Computed values

We ran r2SCAN meta-GGA on LaRhSi2 in Pnma and found that its number of electrons in occupied 3p states per Si atom is 2.7 and its centroid of the occupied Si 3p PDOS (E_F = 0) is -3.43 eV.
When C4H5O3F3 in P-1 is calculated with r2SCAN+rVV10, the number of electrons in occupied 2p states per C atom is 2.2, the centroid of the occupied C 2p PDOS (E_VBM = 0) is -5.11 eV, the number of electrons in occupied 1s states per H atom is 0.6, the centroid of the occupied H 1s PDOS (E_VBM = 0) is -5.26 eV, the number of electrons in occupied 2p states per O atom is 4.7 and the centroid of the occupied O 2p PDOS (E_VBM = 0) is -3.45 eV.